First-principles data

crystal  space group  system  expt.  theory  remark  specific surface energy [J m⁻²]
YAu3N20O56 (011)  P-1  -  -  r²SCAN+rVV10  may be polar  0.30
TiO2-II (121)  Pbcn  -  TiO2 (rutile, P42/mnm): mean surface energy 2.2 J/m² (surface enthalpy)  r²SCAN+rVV10  -  1.42
SrCa(CO3)2  Pmc21  (101) surface  -  r2SCAN meta-GGA  -  0.79
Al4ScLa (0001)  R-3m  -  -  r²SCAN+rVV10  -  1.28
Sn3Zr5C (11-20)  P63/mcm  -  -  DFT (PBEsol)  -  1.64
FeCu3Se4 (100)  P-43m  -  -  r2SCAN meta-GGA  -  0.50
Sn8Mg16Ge8SbP31 (201)  P1  -  -  r2SCAN meta-GGA  -  0.81
La5Ge2C2 (010)  Pnma  -  -  r²SCAN+rVV10  -  0.95
SnTa8 (210)  I4/mmm  -  -  DFT (PBEsol)  -  2.34
Cr2YB6 (121)  Immm  spin polarisation off  -  r2SCAN meta-GGA  -  2.29
FeZn  P4/mmm  (110) surface  -  r2SCAN meta-GGA  -  1.84
Zr2O (021)  Pbcn  -  -  r2SCAN meta-GGA  -  1.87